First-principles data

La₂GeI₂ (space group R-3m), holes by HSE06 with spin–orbit coupling => Seebeck coefficient at 900 K (doping 1e+18 per cm³) -216 μV/K, Seebeck coefficient at 900 K (doping 1e+19 per cm³) 15 μV/K, Seebeck coefficient at 900 K (doping 1e+20 per cm³) 364 μV/K, Seebeck coefficient at 900 K (doping 1e+21 per cm³) 192 μV/K